{"compound": "GeF3-SnH3 + HO2⁻ reaction in aqueous solution (Ge–Sn bond oxidation, GeSn cluster model)", "system": "stepwise oxidation mechanism, 3 additional explicit waters, etchant concentration 1 mol/L", "method": "r²SCAN-D4/SMD//B3LYP-D4", "remark": "this method missed its lab check; the change with temperature is unreliable; another path, with a much lower barrier, may be taken instead; a lower path may exist", "log10 of the per-bond transition state theory rate in s⁻¹ at 80 °C in 1 M etchant": 3.1}
{"compound": "aqueous-phase splitting of the Ga(OH)2(H2O)-OZn(OH)(H2O)2 cluster at its Ga-O linkage by H3PO4 (model for IGZO, ITO and other In, Ga, Zn or Sn oxides)", "system": "3 additional explicit water molecules, 1 M etchant, direct pathway without adduct formation", "method": "r²SCAN-D4/SMD//B3LYP-D4", "remark": "this method missed its lab check; the change with temperature is unreliable; another path, with a much lower barrier, may be taken instead; the metal has fewer neighbors than in many solids, so may react far more easily than its film; the metal may hold too few waters; ωB97M-V's barriers on metals are below measured ones; forms with a further bridge, which can be much lower, were left out", "log10 of the per-bond transition state theory rate in s⁻¹ at 80 °C in 1 M etchant": 7.6, "log10 of the per-bond transition state theory rate in s⁻¹ at 160 °C in 1 M etchant": 8.6}
{"compound": "aqueous Si(GeH3)3-OH + HF reaction (Si–O cleavage, SiGe cluster model)", "system": "3 added explicit waters, c(etchant) = 1 mol/L, along the associative path", "method": "LC-ωPBE-D3(BJ)/SMD//B3LYP-D4", "remark": "this method missed its lab check; the change with temperature is unreliable", "log10 of the per-bond transition state theory rate in s⁻¹ at 80 °C in 1 M etchant": 1.5}
{"compound": "aqueous cleavage of the B-O bond of BF2-OSi(OH)3 (a cluster model of borosilicate glass) by HO2⁻ (keeping its O-O bond)", "system": "3 added explicit waters, c(etchant) = 1 mol/L, along the associative path", "method": "r²SCAN-D4/SMD//B3LYP-D4", "remark": "this method missed its lab check; the change with temperature is unreliable; rough, as its top isn't a saddle", "log10 of the per-bond transition state theory rate in s⁻¹ at 80 °C in 1 M etchant": -2.5}
{"compound": "the aqueous cleavage of the Si-O bond of Si(CH2CH2CF3)(OH)2-OSiH3 (a cluster model of a low-k film or a silane's monolayer) by HF2⁻", "system": "3 further explicit waters, etchant at 1 mol/L, associative path", "method": "ωB97M-V/C-PCM//B3LYP-D4", "remark": "this method missed its lab check; the change with temperature is unreliable", "log10 of the per-bond transition state theory rate in s⁻¹ at 80 °C in 1 M etchant": 2.8}
{"compound": "aqueous Si(OSiH3)2F-OSiH3 + H2SO4 reaction (Si–O cleavage, SiO2 cluster model)", "system": "extra explicit H2O: 3, etchant: 1 mol/L, preassociated, mechanism: associative", "method": "LC-ωPBE-D3(BJ)/SMD//B3LYP-D4", "remark": "this method missed its lab check; the change with temperature is unreliable", "base-10 logarithm of the per-bond Eyring rate in s⁻¹ at 80 °C and a pre-associated etchant concentration of 1 mol L⁻¹": 0.3, "base-10 logarithm of the per-bond Eyring rate in s⁻¹ at 160 °C and a pre-associated etchant concentration of 1 mol L⁻¹": 0.6}
{"compound": "HF2⁻-mediated Sn–O bond scission in the SnO2 model cluster SnF3-OSn(OH)3 in water", "system": "extra explicit waters: 3, etchant: 1 M, path: new group binds to the metal first", "method": "LC-ωPBE-D3(BJ)/SMD//B3LYP-D4", "remark": "this method missed its lab check; the change with temperature is unreliable; the metal has fewer neighbors than in many solids, so may react far more easily than its film; the metal may hold too few waters; ωB97M-V's barriers on metals are below measured ones; forms with a further bridge, which can be much lower, were left out", "log10 of the per-bond transition state theory rate in s⁻¹ at 80 °C in 1 M etchant": 0.0}
{"compound": "the aqueous cleavage of the Ge-Si bond of GeH2(OH)-SiH3 (a cluster model of SiGe) by water (helped by H3PO4)", "system": "3 further explicit waters, etchant at 1 mol/L, direct path with no adduct", "method": "LC-ωPBE-D3(BJ)/SMD//B3LYP-D4", "remark": "this method missed its lab check; the change with temperature is unreliable; ωB97M-V's barriers for Ge and SiGe are far above those from measured etch rates", "log10 of the per-bond transition state theory rate in s⁻¹ at 80 °C in 1 M etchant": -15.1, "log10 of the per-bond transition state theory rate in s⁻¹ at 160 °C in 1 M etchant": -11.8}
{"compound": "aqueous cleavage of the Si-Sb bond of Si(OH)3-SbH2 (a cluster model of antimony-doped silicon) by F⁻", "system": "3 added explicit waters, c(etchant) = 1 mol/L, along the associative path", "method": "r²SCAN-D4/SMD//B3LYP-D4", "remark": "this method missed its lab check; the change with temperature is unreliable", "log10 of the per-bond transition state theory rate in s⁻¹ at 80 °C in 1 M etchant": 6.0}
{"compound": "reaction of SiH(GeH3)2–OH (model compound for SiGe) with HF and the H3O⁺ ion that cleaves the Si–O linkage in water", "system": "extra explicit H2O: 3, etchant: 1 mol/L, preassociated, mechanism: associative", "method": "ωB97M-V/C-PCM//B3LYP-D4", "remark": "this method missed its lab check; the change with temperature is unreliable", "base-10 logarithm of the per-bond Eyring rate in s⁻¹ at 80 °C and a pre-associated etchant concentration of 1 mol L⁻¹": 4.4}
{"compound": "reaction of Si(OH)3-OH with H3PO4 in water that breaks the Si-O bond", "system": "2 added explicit waters, c(etchant) = 1 mol/L, along the associative path", "method": "ωB97M-V/C-PCM//B3LYP-D4", "remark": "this method missed its lab check; the change with temperature is unreliable", "log10 of the per-bond transition state theory rate in s⁻¹ at 80 °C in 1 M etchant": 3.7, "log10 of the per-bond transition state theory rate in s⁻¹ at 160 °C in 1 M etchant": 3.5}
{"compound": "the aqueous cleavage of the Ti-O bond of TiF3-OTi(OH)3 (a cluster model of TiO2) by HF with H3O⁺", "system": "3 further explicit waters, etchant at 1 mol/L, its parts already together, a path on which the metal first binds the new group", "method": "r²SCAN-D4/SMD//B3LYP-D4", "remark": "this method missed its lab check; the change with temperature is unreliable; the metal has fewer neighbors than in many solids, so may react far more easily than its film; the metal may hold too few waters; ωB97M-V's barriers on metals are below measured ones; forms with a further bridge, which can be much lower, were left out", "base-10 logarithm of the per-bond Eyring rate in s⁻¹ at 80 °C and a pre-associated etchant concentration of 1 mol L⁻¹": 4.3}